Compound  Case  Method  Remark  Transition-state Bader charge of the reacting C atom [e]  Transition-state Bader charge of the reacting H atom [e]
clean Ru(0001)  reaction AlMe3 → C3H8Al* + H* (by C-H scission; AlMe3 = trimethylaluminium) at a full inhibitor layer of aniline (bound by aniline → C6H6N* + ½ H2; 1.9 per nm²), supercell area of 1.57 nm²  r2SCAN+rVV10  an unconfirmed saddle; other bonds change too  -0.48  -0.07